We ran DFT-r2SCAN on BiO6SbSc2 (R3) and found that its calculated band gap is 3.54 eV. When AlIrSrZr (F-43m) is calculated with DFT-r2SCAN, the bulk modulus is 114 GPa. When 1T-SiTe2 (P-3m1) (under uniaxial strain of -2.4% in the [1-100] direction) is calculated with HISS, the calculated band gap is 0.00 eV. We ran DFT-PBEsol on CoCu8 (I4/mmm) and found that its density of states within about 0.2 eV of the Fermi level is 0.706 states/eV per atom, its spin polarisation near the Fermi level is -54.97 % and its largest spin moment on one atom is 1.103 μB. When GaSn2Ti3Zr3 (P-62m) is calculated with PET-OMat-S (machine-learned potential) (remark: without LO-TO splitting), the top optical phonon is 288 cm-1. When ordered Hf0.5Zr0.5Sb0.5P0.5 (P-6m2) (constrained to the HfZrAsP lattice) is calculated with DFT-r2SCAN, the mean distance to the nearest neighbour is 2.599 Å and the mean distance from the Sb site to its 6 nearest neighbours is 2.844 Å. We ran MACE-MPA-0 (machine-learned potential) on As6Cu4N12O (I-43m) (remark: without LO-TO splitting) and found that its top optical phonon is 667 cm-1. When GeH3Cl (Cmc21) (at 4 GPa) is calculated with HSE06+BSE, the refractive index at 589 nm with excitons is 2.059. We ran PET-OMat-S (machine-learned potential) on CeIr2P2 (I4/mmm) and found that its shear modulus (Hill average) is 64.49 GPa, its Young's modulus (Hill average) is 171.0 GPa, its elastic constant C11 is 251.3 GPa, its elastic constant C12 is 173.9 GPa, its elastic constant C13 is 106.4 GPa and its elastic constant C33 is 219.7 GPa. We ran DFT-HSE06 on Sr3LaTa2Fe2O12 (P1) (spins ferromagnetic) (remark: doubtful: it includes the strain energy of another functional's geometry) and found that its energy of formation is -2.87 eV/atom. When Pb2SnTe4Zn (P4/mmm) is calculated with DFT-PBEsol, the volume is 30.5 Å³/atom. When HfW2Sn (P21/m) is calculated with TM, the volume is 18.4 Å³/atom. When Mn2Fe3Rh2Ni3 (P4/mmm) is calculated with DFT-PBEsol, the net moment is 1.17 μB/atom. We ran DFT-r2SCAN on Al2MnRu3 (P4/mmm) (remark: not the ground state) and found that its volume is 13.3 Å³/atom. We ran PET-OMat-S (machine-learned potential) on SnCd5S3TeSe2 (Cm) and found that its volume is 24.4 Å³/atom. We ran HSE06+D3(BJ) on BiIn7O12 (P1) (constrained to the BiSb7O12 lattice) and found that its calculated band gap is 1.84 eV.